Simulation summary

w-BN (P63mc), at 8 GPa by PBEsol → change in volume -1.974 %
hexagonal close-packed Re, at a pressure of 2 GPa by PBEsol → change in volume -0.490 %
LiPN2 (I-42d), at 20 GPa by PBEsol → change in volume -10.79 %
rhombohedral Al4C3 (R-3m), at 8 GPa by PBEsol → change in volume -4.339 %
YGa2 (P6/mmm), at 2 GPa by r²SCAN → change in volume -2.361 %
layered hexagonal MoMgN2, at a pressure of 12 GPa by PBEsol → change in volume -4.092 %
hexagonal AuLuGe (P63mc), at a pressure of 8 GPa by PBEsol → change in volume -6.290 %
δ-Ni2Al3, at a pressure of 2 GPa by PBEsol → change in volume -1.351 %